a dielectric-dependent hybrid+SOC predicts that the junction between β-(AlₓGa₁₋ₓ)₂O₃ (x = 0.125) and β-(AlₓGa₁₋ₓ)₂O₃ (x = 0.375), coherently strained to (001)-oriented β-Al₀.₅In₀.₂₅Ga₁.₂₅O₃ has an electron barrier from the first layer into the second of 0.423 eV, a calculated first layer's gap of 5.15 eV and a calculated second layer's gap of 5.61 eV.